Formula & System & Functional & Remark & Result \\
\hline
β-Ga2O3 (C2/m) with Ta on 8.33% of the Ga sites (3.2×10²¹ cm⁻³) & periodic array of neutral dopants, site beside 6 O, at the undoped r2SCAN lattice, site symmetry m, no spin-orbit coupling & HSE06 on r²SCAN geometries & not checked against measurements; one dopant per cell can't show mixed charge states; dopant states pin the Fermi level, so the carrier count is an estimate & free electrons per dopant 0.64 \\
GaAlAs2 (P-4m2) with Si on 6.25% of the Al sites (6.8×10²⁰ cm⁻³) & ordered alloy, periodic array of neutral dopants, at the undoped r2SCAN lattice, no spin-orbit coupling & LAK on r²SCAN geometries & not checked against measurements & free electrons per dopant 1 \\
InN:Se (P6₃mc) with [Se] = 8.9×10²⁰ cm⁻³ (2.78% of N sites) & neutral dopants in a periodic supercell, undoped r2SCAN lattice parameters, without SOC & r²SCAN & not checked against measurements & free electrons per dopant 1 \\
Ta-doped In$_2$O$_3$ (Ia-3, 4.8×10²⁰ cm⁻³, 1.56% of In sites substituted) & neutral dopants periodically arranged on sites of symmetry 2 with 6-fold oxygen coordination, undoped lattice constants from r2SCAN, SOC omitted & r²SCAN & not checked against measurements; another form is close in energy, and other methods may prefer it & free electrons per dopant 2 \\
heavily doped ZnSe (F-43m) with 3.12% substitution of Zn by Al ([Al] = 6.9×10²⁰ cm⁻³) & neutral dopants in a periodic supercell, undoped r2SCAN lattice parameters, without SOC & HSE06 on r²SCAN geometries & not checked against measurements & free electrons per dopant 1; calculated E$_C$ − E$_V$ of the undoped host 2.381 eV \\
ZnSe (F-43m) with Br on 6.25% of the Se sites (1.4×10²¹ cm⁻³) & periodic array of neutral dopants, at the undoped r2SCAN lattice, no spin-orbit coupling & HSE06 on r²SCAN geometries & not checked against measurements & free electrons per dopant 1; calculated E$_C$ − E$_V$ of the undoped host 2.377 eV \\
MgZnO$_2$ in space group Pmc2₁ with 1.56% H substitution on the O sublattice, 6.6×10²⁰ cm⁻³ & ordered alloy, periodic array of neutral dopants, site beside 2 Mg and 2 Zn, at the undoped r2SCAN lattice, site symmetry m, no spin-orbit coupling & TASK on r²SCAN geometries & not checked against measurements; another form is close in energy, and other methods may prefer it & free electrons per dopant 1 \\
BP (F-43m) with S on 1.56% of the P sites (6.7×10²⁰ cm⁻³) & periodic array of neutral dopants, at the undoped r2SCAN lattice, no spin-orbit coupling & LAK on r²SCAN geometries & not checked against measurements & free electrons per dopant 1 \\
ZnO:La (P6₃mc) with [La] = 5.9×10²⁰ cm⁻³ (1.39% of Zn sites) & neutral dopants in a periodic supercell, undoped r2SCAN lattice parameters, without SOC & r²SCAN & not checked against measurements & free electrons per dopant 1 \\
anatase TiO2 (I41/amd) with H on 1.56% of the O sites (9.1×10²⁰ cm⁻³) & periodic array of neutral dopants, at the undoped r2SCAN lattice, no spin-orbit coupling & r²SCAN & not checked against measurements & free electrons per dopant 1 \\
anatase-phase TiO$_2$ (space group I41/amd) with 3.12% of the Ti atoms replaced by Ta (9.1×10²⁰ cm⁻³) & neutral dopants in a periodic supercell, undoped r2SCAN lattice parameters, without SOC & r²SCAN & not checked against measurements & free electrons per dopant 1 \\
Zn$_2$SnO$_4$ (P$_{4122}$) with Al at 3.12% of the Zn positions and a dopant density of 7.7×10^20 cm^-3 & dopants: neutral and periodic, site neighbors: 6 O, lattice: undoped r2SCAN, SOC: off & r²SCAN & not checked against measurements & free electrons per dopant 1 \\
bulk InN (P63mc) in which tellurium occupies 6.25% of the nitrogen positions (impurity density 2.0×10²¹ cm⁻³) & neutral dopants in a periodic supercell, undoped r2SCAN lattice parameters, without SOC & r²SCAN & not checked against measurements & free electrons per dopant 1 \\
cubic SrTiO$_3$ (Pm-3m) doped with W on 6.25% of the Ti sites (1.0×10²¹ cm⁻³) & neutral dopants in a periodic supercell, undoped r2SCAN lattice parameters, without SOC & LAK on r²SCAN geometries & not checked against measurements & free electrons per dopant 2 \\
GaAlAs2 (P-4m2) with S on 3.12% of the As sites (6.8×10²⁰ cm⁻³) & ordered alloy, periodic array of neutral dopants, at the undoped r2SCAN lattice, no spin-orbit coupling & HSE06 on r²SCAN geometries & not checked against measurements & free electrons per dopant 1; calculated E$_C$ − E$_V$ of the undoped host 1.825 eV \\
GaSb (F-43m) with Si on 6.25% of the Ga sites (1.1×10²¹ cm⁻³) & periodic array of neutral dopants, at the undoped r2SCAN+rVV10 lattice, no spin-orbit coupling & LAK on r²SCAN geometries & not checked against measurements & free electrons per dopant 1 \\
rhombohedral InGaZnO$_4$ (R3m) with La substituting for 11.1% of the Zn (1.4×10²¹ dopants per cm³) & ordered uncharged dopants in a crystal with separate gallium and zinc layers, r2SCAN-optimized lattice of the undoped material, spin-orbit effects ignored & r²SCAN & not checked against measurements & free electrons per dopant 1 \\
InAs (F-43m) with Hf on 3.12% of the In sites (5.6×10²⁰ cm⁻³) & periodic array of neutral dopants, at the undoped r2SCAN+rVV10 lattice, no spin-orbit coupling & r²SCAN & not checked against measurements; one dopant per cell can't show mixed charge states; dopant states pin the Fermi level, so the carrier count is an estimate & free electrons per dopant 0.61 \\
MgZnO$_2$ in space group Pmc2₁ with 3.12% In substitution on the Mg sublattice, 6.6×10²⁰ cm⁻³ & chemically ordered alloy, periodic neutral impurities, r2SCAN lattice of the undoped host, spin-orbit coupling neglected & TASK on r²SCAN geometries & not checked against measurements & free electrons per dopant 1 \\
MgZnO2 (Pmc21) with Zr on 6.25% of the Mg sites (1.3×10²¹ cm⁻³) & ordered alloy, periodic array of neutral dopants, at the undoped r2SCAN lattice, no spin-orbit coupling & r²SCAN & not checked against measurements & free electrons per dopant 2 \\
InN (P63mc) with Ge on 1.39% of the In sites (4.5×10²⁰ cm⁻³) & periodic array of neutral dopants, at the undoped r2SCAN lattice, no spin-orbit coupling & TASK on r²SCAN geometries & not checked against measurements & free electrons per dopant 1 \\
2H-WSe2 (P63/mmc) with Br on 6.25% of the Se sites (2.0×10²¹ cm⁻³) & bulk layered crystal, periodic array of neutral dopants, at the undoped r2SCAN+rVV10 lattice, no spin-orbit coupling & HSE06 on r²SCAN+rVV10 geometries & not checked against measurements & free electrons per dopant 1; calculated E$_C$ − E$_V$ of the undoped host 1.496 eV \\